DFT results

crystal  system  method  DOS within ~0.4 eV of E$_F$ [states/eV per atom]
CsCl-type RuSi  Cd substitutional on Si, 1 of 16 replaced  BEEF-vdW  0.185